Calculated properties

zinc-blende SiGe (space group F-43m), B on Si's site next to interstitial F, an ordered alloy, charge -1, spin 1/2, about C3v symmetry, nucleus: F with 1 B at 1.43 Å, part of the defect, 2.2 Å from the atom with the most spin by PBEsol on HSE06 geometries (remark: this charge is never the stable one; probably depends on the cell's size) -> integrated spin magnetization in the atom's Voronoi volume 0.025 electrons
corundum (alumina), interstitial H atom paired with a Hf-on-Al substitution, charge +1, spin 1/2, about C1 symmetry, nucleus: Hf with 1 H at 1.92 Å and 6 O at 1.99 to 2.11 Å, part of the defect, 1.92 Å from the atom with the most spin by r2SCAN on HSE06 geometries (remark: this charge is never the stable one) -> integrated spin magnetization in the atom's Voronoi volume 0.076 electrons